Calculated properties

| Formula | Space group | System | Theory | Remark | Result |
|---|---|---|---|---|---|
| boron–fluorine bond rupture by water in [B(OH)F₂–F]⁻(aq) | - | 3 further explicit waters, in pure water, dissociative path | PBE0-D3(BJ)/SMD//B3LYP-D4 | this method missed its lab check; no saddle was found, so a constrained structure stands in for it | Gibbs energy of the first transition state relative to the separated reactants (B-F breaks, 25 °C) 87.9 kJ/mol |
| SiOCN (amorphous, 11 at% H, model formula Si₄₀O₄₀N₁₈C₁₀H₁₄) | - | reaction Si-N + H2O → Si-OH + H-N of one molecule with one Si-N bond, lowest found in a search over such bonds | PBE0-D3(BJ) on r2SCAN+rVV10 geometries | barely checked against measurements; the glass is a bond-switching model; probably about 0.2 eV too low, to judge by coupled cluster on molecules; the attacked bond doesn't fully break | saddle-point energy (isolated molecule + pristine glass taken as zero) 0.21 eV |
| (0001) surface of GaN, hydrogen-terminated away from the reaction site | - | reaction InCH3(g) + NH2* → NH(InH(CH3))* (insertion in a surface bond) at a surface Ga atom, H on three top atoms in four, a neighbouring Ga bears H, 1.05 nm² cell | ωB97M-V//r2SCAN+rVV10 | not checked against measurements; the surface rearranged as it relaxed | energy barrier measured from the adsorbed state 3.31 eV; transition-state energy relative to the separated reactants 0.65 eV; activation energy of the reverse reaction 2.02 eV |
| W adatom on a free-standing 1H-WSe₂ monolayer with a V_Se2 column vacancy (top and bottom Se of the same column missing) | - | at the transition state for passing through | r2SCAN+rVV10 | - | atom-to-midplane distance of the sheet 0.46 angstrom; net atomic charge of W from Bader analysis 0.23 e; Hirshfeld spin moment of W 1.31 μB; M_tot 2 μB; shortest W-W separation 2.43 angstrom; shortest W-Se distance 2.71 angstrom |
| atomic zinc adsorbed on tungsten (110) | - | - | detailed balance with unit sticking on r2SCAN+rVV10//rev-vdW-DF2 | the same calculation in rev-vdW-DF2 missed its lab check on binding energies | log10 of the desorption rate constant in s⁻¹ at 200 °C -7.0; log10 of the desorption rate constant in s⁻¹ at 300 °C -3.4; log10 of the desorption rate constant in s⁻¹ at 400 °C -0.9 |
| gaseous NbO(OH)3⁻ | - | doublet, anion of: trihydroxooxoniobium | ωB97X-D3(BJ) | - | ZPE correction 1.143 eV; minimum harmonic frequency ω_min 112 cm-1; highest harmonic vibrational frequency 3925 cm-1 |
| Ar–Kr pair (neutral atoms, isolated) | - | lowest electronic state found | scalar-relativistic r2SCAN | - | relative energy E_rel of the second-lowest vs. the lowest electronic configuration found at 1 Å 0.11 eV; relative energy E_rel of the second-lowest vs. the lowest electronic configuration found at 1.1 Å 0.60 eV; relative energy E_rel of the second-lowest vs. the lowest electronic configuration found at 1.2 Å 0.25 eV; relative energy E_rel of the second-lowest vs. the lowest electronic configuration found at 1.3 Å 0.38 eV; relative energy E_rel of the second-lowest vs. the lowest electronic configuration found at 1.5 Å 0.16 eV |
| dissociation of adsorbed Al(CH₃)Cl₂ into adsorbed AlCl₂ and CH₃ on the Al-terminated Al₃Ti(110) surface | - | - | RPBE//rev-vdW-DF2 | this method puts whole depositions too far uphill | ΔE_rxn (species adsorbed separately) 0.28 eV |
| amorphous AlF3 | - | reaction Al(hfac)2* + F* → Al vacancy + AlF(hfac)2(g) at a top Al atom (originally bonded to 5 F), 1.39 nm² cell | r2SCAN+rVV10 | not checked against measurements; crowded by its periodic images; one site of one small amorphous model | desorption energy (E_des) of the etch product 3.97 eV |
| Ag | Fm-3m | Ag-site Te at the (111) ISF | r2SCAN (VASP) | - | V_rel (far from the fault) 12.2 Å^3 |
| aniline adsorbed on Si(100)-(2×1), with one OH and one H on each dimer, and every OH on the same side of the row | - | coverage 0.85 per nm², intact | r2SCAN+rVV10 | - | shortest donor-H-to-acceptor distance in O-H···N hydrogen bonds from the surface 1.73 angstrom; largest adsorption-induced change in C-N bond length 0.020 angstrom; largest adsorption-induced change in N-H bond length 0.012 angstrom |
| gaseous SeI3 | - | name: selenium triiodide | ωB97M-V without VV10//ωB97X-D3(BJ) | - | dipole moment 1.10 D |
| NH(ads) on RuSi(110) (CsCl structure type), mixed Ru–Si termination | - | 0.97 nm² cell | RPBE//rev-vdW-DF2 | not checked against measurements; the surface itself rearranges | average formation energy per adsorbed species at 10.3 per square nanometre, relative to NH₃ and H₂ in the gas phase 0.44 eV; average formation energy per adsorbed species at 12.3 per square nanometre, relative to NH₃ and H₂ in the gas phase 0.57 eV; average formation energy per adsorbed species at 14.4 per square nanometre, relative to NH₃ and H₂ in the gas phase 0.76 eV; average formation energy per adsorbed species at 16.5 per square nanometre, relative to NH₃ and H₂ in the gas phase 0.92 eV |
| substitutional defect Co_S in an unsupported 2H-WS₂ sheet one monolayer thick | - | - | rev-vdW-DF2 | - | thermodynamically stable charge state with the Fermi level at mid-gap 0.00 e |
| MoO(CH₃)Cl₃ adsorbed on the Mo (321) facet | - | - | rev-vdW-DF2 | some starts fell apart, so it may be short-lived | shortest molybdenum-molybdenum bond from adsorbate to surface 2.52 angstrom; d(Cl_ads–Mo_surf), shortest 2.39 angstrom; d(O_ads–Mo_surf), shortest 2.01 angstrom; d_Mo–C of the adsorbed species 2.18 angstrom; d_C–H of the adsorbed species 1.10 angstrom; d_max(Mo-Cl) within the adsorbate 2.75 angstrom |
| YF₃ (010) | - | reaction YH* + F* + H2(g) → YH2* + HF(g) at a top Y atom (originally bonded to 8 F), 1.66 nm² cell | RPBE//r2SCAN+rVV10 | not checked against measurements | ligand uptake energy (negative = exothermic) 1.81 eV |
| Si₀.₅Ge₀.₅(100)(2×1) with one H per dimer atom | - | etch step (*Ge)2SiF2 + HF(g) → (*Ge)SiF3 + *GeH (HF breaking the Si-Ge back bond; once the site has reacted with 1 HF), at a site where one Si atom starts bonded to F at 1.60, F at 1.60, Ge at 2.37, Ge at 2.37 Å, 1.22 nm² cell | transition-state theory on r2SCAN+rVV10 | this method missed its lab check on barriers; a lower path may exist; one random arrangement of the alloy | base-10 logarithm of the forward rate per unoccupied site in s⁻¹, from the gas at 1 Torr, 25 °C -13.7; base-10 logarithm of the forward rate per unoccupied site in s⁻¹, from the gas at 1 Torr, 250 °C -6.6; base-10 logarithm of the forward rate per unoccupied site in s⁻¹, from the gas at 1 Torr, 600 °C -2.7; log10(k/s⁻¹) from the adsorbed state at 25 °C -8.8; log10(k/s⁻¹) from the adsorbed state at 250 °C 0.1; log10(k/s⁻¹) from the adsorbed state at 600 °C 4.9 |
| amorphous HfO₂ bearing 6.7 OH per nm², with adsorbed SnCl₄ | - | coverage 0.84 per nm², intact | r2SCAN+rVV10 | not checked against measurements; one small patch, and a learned potential made the glass | electronic adsorption energy ΔE_ads, exothermic negative -2.24 eV |
| a-InGaZnO₄ | - | O atom (neighbours In at 2.08 Å (which has 5 O), In at 2.17 Å (5 O), In at 2.19 Å (5 O), Zn at 2.25 Å (5 O); 2.54 Å from the defect) at an O vacancy (charge +1; the missing O was bonded to 3 In and 1 Ga; nearest metals In at 2.1 Å, In at 2.3 Å, Ga at 2.3 Å, In at 2.5 Å and Ga at 3.4 Å) | LAK on r2SCAN geometries | not checked against measurements; a learned potential made the glass; it may ionize in a larger cell; this form is never the stable one in HSE06 | ¹⁷O a_iso -70.6 MHz; oxygen-17 principal hyperfine parameter A of smallest magnitude -65.4 MHz; ¹⁷O hyperfine principal value (intermediate in magnitude) -66.1 MHz; principal value of A(¹⁷O) with the largest magnitude -80.3 MHz |
| (100) 180° domain wall in tetragonal PbTi₀.₅₀₀Hf₀.₅₀₀O₃ | - | one random arrangement of 180 sites | PBEsol on r2SCAN+rVV10 geometries | not checked against measurements | domain wall energy per unit area 88 mJ/m²; average domain wall migration barrier per unit area for a one-step advance of a flat wall 15 mJ/m² |
| gaseous Rh(NH2)3 | - | name: triamidorhodium | CCSD(T)//ωB97X-D3(BJ) | not checked against measurements | vertical ionisation energy (VIE) 7.90 eV; adiabatic ionisation potential (AIP) 7.93 eV; electron affinity E(optimized neutral) − E(optimized anion) 0.63 eV; vertical detachment energy of the anion 1.68 eV |
| ordered Ge₀.₂₅Si₀.₇₅ | P-4m2 | S-for-Ge substitution (S_Ge), an ordered alloy | HSE | a less sure level; a charge may not be stable; this method missed its lab check on levels | zero-phonon line (ZPL) for electron capture at q = +2 0.51 eV; structural relaxation energy after a defect of charge +2 captures an electron 0.05 eV; luminescence peak if a centre of charge +2 captures an electron radiatively 0.46 eV; luminescence band width at 300 K for capture of an electron by the defect with charge +2 0.12 eV |
| alpha-quartz O₂Si | P3₂21 | B–F complex (B_Si–F_O), charge -1, spin 1/2, about C1 symmetry, nucleus: B with 3 O at 1.43 to 1.44 Å and 1 F at 1.48 Å, part of the defect, 3.45 Å from the atom with the most spin | DD-PBE0 on HSE06 geometries | this charge is never the stable one | ¹¹B isotropic HFCC 4.33 MHz; A_dip(¹¹B) (A∥ = A_iso + 2A_dip) 1.43 MHz; ¹¹B nuclear quadrupole coupling eQV_zz/h 1.29 MHz; N↑ − N↓ in the atom's Voronoi cell 0.005 electrons |
| H-covered 4H-SiC(000-1) with bilayer steps | - | band of the antisymmetric deformation of SiH3 bonded to Si (2 modes per cell) at the reacting site after the step SiH2(g) + H* → SiH3* (at a surface Si atom at a step's edge; with very narrow terraces), 2.6 nm² cell | rev-vdW-DF2 | not checked against measurements; the product may have lower forms | surface-normal component of the infrared intensity per cell 8.1 km/mol |